Calculated properties

We ran MACE-MPA-0 (machine-learned potential) on a (1 1 0)-oriented surface of L10 FeNi (space group #123) (film thickness 5.2 Å) and found that its surface energy per unit area is 2.39 J m⁻².
We ran DFT-PBEsol on trigonal Si7C (space group #156) (remark: doubtful: it includes the strain energy of another functional's geometry) and found that its ΔE_mix vs. P63/mmc C and P63/mmc Si is 225.6 meV/atom.
When a nanosheet of monoclinic BiVP2Br2 (space group #6) (1 monolayer) is calculated with PBE+D3(BJ), the energy of cleavage is 0.41 J m⁻².
We ran DFT-PBEsol on rhombohedral YLuAsBi (space group #160) (remark: doubtful: it includes the strain energy of another functional's geometry) and found that its formation energy per atom is -1.14 eV atom⁻¹.
We ran HSE06@PBE on a (11-20)-oriented surface of ferroelectric LiNbO3 (space group #161) (film thickness 5.1 Å) and found that its calculated VBM–CBM gap is 5.50 eV. Experimentally, bulk LiNbO3 (R3c) has a band gap of 4.19 eV (ultraviolet reflectivity).
We ran PBEsol+D3 on K2Ag2SiGeO6 (space group C2) and found that its calculated VBM–CBM gap is 1.18 eV.
When a neutral Sb vacancy in a sheet of BiSbTe3 (cell size N_atoms = 20) is calculated with DFT-PBEsol (remark: doubtful: the cell, or its vacuum, may be too small for this result), the vacuum work function is 5.09 eV.
We ran DFT-PBEsol on the (110) surface of NbRu2Al (space group P4/mmm) (6.5 Å film) and found that its vacuum work function is 4.50 eV.
We ran DFT-r2SCAN on a film with its surfaces parallel to the (100) planes of RuP (roughly 8 Å in thickness, outermost P sites occupied by Sb) and found that its density of states within about 0.2 eV of the Fermi energy is 0.635 states/eV per atom.
When tetragonal RuSn2 (space group #140) is calculated with DFT-PBEsol, the calculated VBM–CBM gap is 0.00 eV.
When VNbO4 (space group Imm2) is calculated with DFT-PBEsol, the density of states within about 0.2 eV of the Fermi energy is 0.244 states/eV per atom, the near-EF spin polarization is 74.08 % and the maximum local spin moment is 1.149 Bohr magnetons.
We ran HSE06@PBE on monoclinic BiSbS3 (space group #8) and found that its calculated VBM–CBM gap is 1.52 eV.